Calculated properties

transition-state theory on r2SCAN+rVV10 run on OH-terminated amorphous SiO2 (4.1 OH nm⁻²), reaction O-H* + MoOF4 → O-MoOF3* + HF at a full inhibitor layer of acetic acid (bound by AcOH + OH* → C2H3O2* + H2O; 3.4 per nm²), less one molecule per cell,, 1.45 nm² cell, gas at 10 Pa (remark: not checked against measurements; one patch of a glass that a learned potential made; the slab has a lower form; with estimated vibrations) finished: log10 of net reaction events per site per second at 250 °C, disregarding competing reactions = -0.9, log10 of net reaction events per site per second at 400 °C, disregarding competing reactions = -0.9, log10 of net reaction events per site per second at 550 °C, disregarding competing reactions = -0.8